SiO2(101) surface (α-cristobalite) bearing 4.9 OH/nm² as single silanols, reaction O-Mn(C5H5)* + H2O + H2O → O-Mn(OH)* + CpH + H2O (co-reactant's ligand exchange; following O-H* + MnCp2 → O-Mn(C5H5)* + CpH; the grafted Mn is bonded to one O and one OH of the surface), 1.63 nm² cell | r²SCAN+rVV10 (remark: a second program differs on some of this step's energies; the reference surface isn't in its lowest form; the reference surface relaxed to a lower form) | Mn-O bond length of the newly formed bond in the product 1.88 Å